First-principles data

1. the third transition state in the aqueous cleavage of the Si-N bond of Si(NHSiH3)2(NH2)-NHSiH3 (a cluster model of silicon nitride) by H2F3⁻, 3 further explicit waters, etchant at 1 mol/L, associative path; at this point: Si-N breaks: ωB97M-V/SMD//B3LYP-D4 Wiberg bond order between the central Si and the leaving N 0.12, charge of the central Si in Knizia's intrinsic atomic orbital scheme 1.84 e, partial charge on the leaving nitrogen from intrinsic atomic orbital analysis -1.02 e